Simulation summary

formula	space group	system	theory	result	experimental value
tetragonal manganese iron sulfide MnFeS₂	No. 115	-	r2SCAN	density 3.61 g/cm³; energy above competing phases 32 meV/atom; cohesive energy 4.25 eV/atom	-
MnCuSb	F-43m	-	r2SCAN+rVV10	density 7.18 g/cm³; energy above competing phases 39 meV/atom; cohesive energy 3.58 eV/atom; states at Fermi level 0.07 per eV per atom	-
orthorhombic cesium lithium zinc selenide CsLiZn₂Se₃	No. 17	-	r2SCAN	density 4.80 g/cm³; cohesive energy 2.91 eV/atom	-
orthorhombic tantalum iron silicide TaFeSi	No. 62	-	r2SCAN	density 10.76 g/cm³; energy above competing phases -69 meV/atom; cohesive energy 6.29 eV/atom; states at Fermi level 0.57 per eV per atom	-
cubic calcium magnesium oxide (CaMgO₂)	No. 227	-	r2SCAN+U	density 3.48 g/cm³	-
rhombohedral sodium beryllium boride NaBeB₆	No. 166	-	PBE	density 2.25 g/cm³; energy above competing phases 267 meV/atom; cohesive energy 5.07 eV/atom; states at Fermi level 0.08 per eV per atom	-
tetragonal Nb₂LaRb₂O₇Cl	No. 123	-	r2SCAN+rVV10	density 4.77 g/cm³; energy above competing phases 12 meV/atom; cohesive energy 6.13 eV/atom	-
orthorhombic cesium telluride Cs₂Te₃	No. 36	-	r2SCAN+rVV10	density 4.83 g/cm³; energy above competing phases -15 meV/atom; cohesive energy 2.74 eV/atom	-
CrU2N3	Immm	no spin	r2SCAN	density 12.80 g/cm³; cohesive energy 6.02 eV/atom; states at Fermi level 1.522 per eV per atom	-
rhombohedral calcium carbide CaC₃	No. 166	-	r2SCAN+rVV10	density 2.08 g/cm³; energy above competing phases 52 meV/atom; cohesive energy 6.40 eV/atom; states at Fermi level 0.33 per eV per atom	-
orthorhombic zirconium osmium silicide ZrOsSi	No. 46	-	PBE	density 10.67 g/cm³; energy above competing phases -193 meV/atom; cohesive energy 7.24 eV/atom; states at Fermi level 0.37 per eV per atom	-
Pd3As	I-4	-	PBE	density 10.44 g/cm³; energy above competing phases -25 meV/atom; cohesive energy 3.88 eV/atom; states at Fermi level 0.41 per eV per atom	density 10.91 g/cm³ (Fe3P type, X-ray density)
orthorhombic sodium strontium cadmium antimonide Na₂SrCdSb₂	No. 26	-	r2SCAN	density 4.66 g/cm³; cohesive energy 2.41 eV/atom	-
tetragonal cobalt hafnium nitride CoHfN	No. 129	-	r2SCAN	density 11.85 g/cm³; cohesive energy 6.55 eV/atom; states at Fermi level 0.31 per eV per atom	-
rhombohedral dibarium nitride (Ba₂N)	No. 166	-	rev-vdW-DF2	density 4.70 g/cm³; energy above competing phases -78 meV/atom; states at Fermi level 0.78 per eV per atom	-
NaCrCl3	I4/mcm	-	r2SCAN+U+rVV10	density 2.25 g/cm³	-